Calculated properties

We ran r2SCAN ΔSCF on r2SCAN+rVV10 geometries on a C atom (in C8H11O2Si; bonded to H and 2 C; one of 5 alike) of the adsorbed product of the step O-H* + SiPh(OMe)3 → O-SiPh(OMe)2* + MeOH on hydroxylated α-cristobalite SiO₂(101) (single silanols, 4.9 OH/nm²) (surface concentration Γ = 0.61 nm⁻²) (remark: not checked against measurements; the product may have lower forms) and found that its core-level C 1s binding-energy shift (relative to C bonded to H and 2 C in gaseous SiPh(OMe)3, 1.39 and 1.40 Å from its heavy neighbours) is 0.34 eV, its initial-state part of the C 1s shift (relative to C bonded to H and 2 C in gaseous SiPh(OMe)3, 1.39 and 1.40 Å from its heavy neighbours) is 0.74 eV and its final-state (screening) part of the C 1s shift (relative to C bonded to H and 2 C in gaseous SiPh(OMe)3, 1.39 and 1.40 Å from its heavy neighbours) is -0.40 eV.

We ran HSE06 ΔSCF on r2SCAN+rVV10 geometries on a C atom (in C6H7; bonded to 3 H and C) of reacted Pt(MeCp)Me3 (split into C8H13Pt (on Si) and CH3 (on Si)) on clean (100) surface of silicon with p(2×2) ordering of buckled dimers (surface concentration Γ = 0.85 nm⁻²) (remark: not checked against measurements; other products may be lower) and found that its core-level C 1s binding-energy shift (relative to C bonded to 3 H and C in gaseous Pt(MeCp)Me3) is -0.71 eV.

We ran PBEsol ΔSCF on r2SCAN+rVV10 geometries on a C atom (in C2H3O; bonded to 3 H and C) of reacted acetic acid (split into C2H3O (on Hf and O) and OH (on Hf)) on clean m-HfO₂(001) (surface concentration Γ = 0.95 nm⁻²) (remark: not checked against measurements; the surface is metastable, as it has a lower form; other products may be lower) and found that its core-level C 1s binding-energy shift (relative to C bonded to 3 H and C in gaseous AcOH) is -0.49 eV.

We ran RPBE ΔSCF on r2SCAN+rVV10 geometries on a C atom (bonded to 3 H and N; one of 2 alike) of intact adsorbed SiH3(NMe2) on Ru(0001)-(2×2) with 0.25 ML of O in hcp sites (surface concentration Γ = 0.99 nm⁻²) (remark: not checked against measurements; at best metastable, as a reacted form is lower) and found that its core-level C 1s binding-energy shift (relative to C bonded to 3 H and N in gaseous SiH3(NMe2), after adding the adsorbate-free surface's work function) is -1.10 eV.

When a C atom (bonded to 4 Si at 1.87 to 1.93 Å; 1.9 Å from the defect's centre; 1.3 Å into the 4H-SiC from the interface at the Si face (0001) of 4H-SiC) at a Si dangling bond (backed by three C) (charge 0; spin moment 1 μB; 0.7 Å into the 4H-SiC from the interface at the Si face (0001) of 4H-SiC) in a stack of nitrided SiO₂ on the (0001) and (000-1) faces of 4H-SiC is calculated with HSE06 ΔSCF (remark: atoms' shifts narrowly missed their lab check; one small model of the interface; the mean of any spin-split line), the core-level C 1s binding-energy shift (relative to the mean line inside the 4H-SiC without the defect) is 0.29 eV.

When a C atom (in C5HF6O2, which has no bond to the surface; bonded to O and 2 C; one of 2 alike) of reacted hexafluoroacetylacetone (enol) (split into C5HF6O2 (with no bond to the surface) and H (on O)) on hydroxylated (0001) surface of α-Al₂O₃ with a bridging OH density of 15.3 nm⁻² (surface concentration Γ = 0.73 nm⁻²) is calculated with r2SCAN ΔSCF on r2SCAN+rVV10 geometries (remark: not checked against measurements; other products may be lower; less sure, as electrons probably drifted into a level that the hole pulls down), the core-level C 1s binding-energy shift (relative to C bonded to O and 2 C in gaseous Hhfac, 1.23, 1.43 and 1.54 Å from its heavy neighbours) is -2.82 eV and the final-state (screening) part of the C 1s shift (relative to C bonded to O and 2 C in gaseous Hhfac, 1.23, 1.43 and 1.54 Å from its heavy neighbours) is -1.03 eV.

We ran RPBE ΔSCF on r2SCAN+rVV10 geometries on a C atom (bonded to 2 O, and to N of the surface) of intact adsorbed CO2 on bare (100) face of TiN (surface concentration Γ = 0.86 nm⁻²) (remark: not checked against measurements) and found that its core-level C 1s binding-energy shift (relative to C bonded to 2 O in gaseous CO2, after adding the adsorbate-free surface's work function) is -6.66 eV.

We ran PBEsol ΔSCF on r2SCAN+rVV10 geometries on a C atom (bonded to 2 H, N and C) of intact adsorbed HNEtMe on bare NiSi (010) substrate (Pnma axes, b < a, c) (surface concentration Γ = 0.89 nm⁻²) (remark: not checked against measurements; the thin slab distorts; the surface is metastable, as it has a lower form) and found that its core-level C 1s binding-energy shift (relative to C bonded to 2 H, N and C in gaseous HNEtMe, after adding the adsorbate-free surface's work function) is -0.34 eV.

We ran PBEsol ΔSCF on r2SCAN+rVV10 geometries on a C atom (bonded to 2 O and C, and to W of the surface) of intact adsorbed EtCOOH on adsorbate-free W (110) facet (surface concentration Γ = 0.88 nm⁻²) (remark: not checked against measurements) and found that its core-level C 1s binding-energy shift (relative to C bonded to 2 O and C in gaseous EtCOOH, after adding the adsorbate-free surface's work function) is -3.37 eV.

When a C atom (in C12H15Ru; bonded to H and 2 C; one of 3 alike) of reacted (benzene)(1,3-cyclohexadiene)ruthenium (turned into C12H15Ru (with H from the slab, on Si)) on H:Si₀.₅Ge₀.₅(100)-(2×1) with both atoms of every dimer singly H-terminated (surface concentration Γ = 0.82 nm⁻²) is calculated with HSE06 ΔSCF on r2SCAN+rVV10 geometries (remark: not checked against measurements; one random arrangement of the alloy; other products may be lower; less sure, as electrons probably drifted into a level that the hole pulls down), the core-level C 1s binding-energy shift (relative to C bonded to H, 2 C and Ru in gaseous Ru(C6H6)(chd), 1.41, 1.42 and 2.24 Å from its heavy neighbours) is -0.80 eV.

We ran r2SCAN ΔSCF on r2SCAN+rVV10 geometries on a C atom (bonded to H, 2 C and Mo, and to Mo of the surface; C-C 1.43 to 1.48 Å, C-Mo 2.24 Å, C-surface Mo 2.32 Å) of intact adsorbed Mo(C6H6)2 on bare Mo(110) (coverage 0.89 per nm²) (remark: not checked against measurements; partly dissociated, with a bond stretched by over 18%; at best metastable, as a reacted form is lower) and found that its core-level C 1s binding-energy shift (relative to C bonded to H, 2 C and Mo in gaseous Mo(C6H6)2, after adding the adsorbate-free surface's work function) is -0.63 eV, its initial-state part of the C 1s shift (relative to C bonded to H, 2 C and Mo in gaseous Mo(C6H6)2, after adding the adsorbate-free surface's work function) is 1.95 eV and its final-state (screening) part of the C 1s shift (relative to C bonded to H, 2 C and Mo in gaseous Mo(C6H6)2, after adding the adsorbate-free surface's work function) is -2.58 eV.

When a C atom (in CH3; bonded to 3 H, and to Si of the surface; one of 3 alike) of reacted AlMe3 (split into Al (on N) and 3 × CH3 (on Si)) on bare β-Si3N4(0001) (coverage 0.67 per nm²) is calculated with r2SCAN ΔSCF on r2SCAN+rVV10 geometries (remark: not checked against measurements; the surface is metastable, as it has a lower form; other products may be lower), the core-level C 1s binding-energy shift (relative to C bonded to 3 H and Al in gaseous AlMe3) is -0.03 eV, the initial-state part of the C 1s shift (relative to C bonded to 3 H and Al in gaseous AlMe3) is 1.24 eV and the final-state (screening) part of the C 1s shift (relative to C bonded to 3 H and Al in gaseous AlMe3) is -1.27 eV.

We ran r2SCAN ΔSCF on r2SCAN+rVV10 geometries on a C atom (bonded to H, 2 C and Zr; one of 5 alike) of intact adsorbed ZrCp(NMe2)3 on clean amorphous InGaZnO₄ surface (surface concentration Γ = 0.86 nm⁻²) (remark: not checked against measurements; one small patch, and a learned potential made the glass; at best metastable, as a reacted form is lower) and found that its core-level C 1s binding-energy shift (relative to C bonded to H, 2 C and Zr in gaseous ZrCp(NMe2)3) is 0.91 eV, its initial-state part of the C 1s shift (relative to C bonded to H, 2 C and Zr in gaseous ZrCp(NMe2)3) is 1.70 eV and its final-state (screening) part of the C 1s shift (relative to C bonded to H, 2 C and Zr in gaseous ZrCp(NMe2)3) is -0.79 eV.

We ran PBEsol ΔSCF on r2SCAN+rVV10 geometries on a C atom (in C14H17Ru; bonded to H and 2 C, and to 2 Ru of the surface) of reacted Ru(EtCp)2 (split into C14H17Ru (on Al and Ru) and H (on Ru)) on bare (110) face of RuAl (surface concentration Γ = 1.00 nm⁻²) (remark: not checked against measurements; other products may be lower) and found that its core-level C 1s binding-energy shift (relative to C bonded to H, 2 C and Ru in gaseous Ru(EtCp)2, 1.43, 1.43 and 2.18 Å from its heavy neighbours, after adding the adsorbate-free surface's work function) is -0.40 eV.

We ran r2SCAN ΔSCF on Cuᵢ in 4H-silicon carbide (space group P6₃mc) (4H polytype, charge +1, atom: C with 4 Si at 1.85 to 1.99 Å and 1 Cu at 1.96 Å, 2.0 Å from the defect) (remark: such values missed their lab check) and found that its core-level C 1s binding-energy shift (relative to the same site in the perfect crystal) is 0.87 eV, its core-level C 1s binding-energy shift (relative to the mean over C's sites in the perfect crystal) is 0.90 eV, its initial-state part of the C 1s shift (relative to the same site in the perfect crystal) is 1.07 eV and its final-state (screening) part of the C 1s shift (relative to the same site in the perfect crystal) is -0.20 eV.

When a C atom (bonded to H, O and 2 C) of intact adsorbed iPrOH on bare (110) face of NiAl (surface concentration Γ = 1.08 nm⁻²) is calculated with PBEsol ΔSCF on r2SCAN+rVV10 geometries (remark: not checked against measurements; the hole is probably overscreened in this small cell), the core-level C 1s binding-energy shift (relative to C bonded to H, O and 2 C in gaseous iPrOH, after adding the adsorbate-free surface's work function) is -0.62 eV.

We ran RPBE ΔSCF on r2SCAN+rVV10 geometries on a C atom (in C5MoO5; bonded to O and Mo; C-O 1.13 Å, C-Mo 2.08 Å) of reacted Mo(CO)6 (split into C5MoO5 (on Ir and O) and CO (on Ir)) on Ir(111) slab with a p(2×2) array of O adatoms in threefold fcc positions (¼ monolayer) (surface concentration Γ = 0.98 nm⁻²) (remark: not checked against measurements; other products may be lower) and found that its core-level C 1s binding-energy shift (relative to C bonded to O and Mo in gaseous hexacarbonylmolybdenum, after adding the adsorbate-free surface's work function) is -1.88 eV.